Computed values

bare amorphous InGaZnO4, N atom (bonded to 2 C and Zr, and to In of the surface) of intact adsorbed Zr(NMe2)4, coverage 0.86 per nm² / PBEsol ΔSCF on r2SCAN+rVV10 geometries (remark: not checked against measurements; one small patch, and a learned potential made the glass; partly dissociated, with a bond stretched by over 18%) / nitrogen 1s binding energy minus that of nitrogen bonded to 2 carbon atoms and one zirconium atom in gaseous Zr(NMe2)4 0.92 eV
amorphous In-Ga-Zn-O (In:Ga:Zn = 1:3:6), Ga atom (neighbours O at 1.78, 1.90, 1.93 and 1.97 Å; nearest metal Ga at 2.84 Å; 2.37 Å from the defect) at an O vacancy (charge +2; the missing O was bonded to 1 Ga and 2 Zn; nearest metals Zn at 1.9 Å, Ga at 2.4 Å, Zn at 2.5 Å, Ga at 2.8 Å and Zn at 3.6 Å) / LAK on r2SCAN geometries (remark: such values missed their lab check; a learned potential made the glass; the sign means little, as η is near 1) / ⁷¹Ga quadrupolar coupling constant C_Q 29.6 MHz / η (EFG) 0.97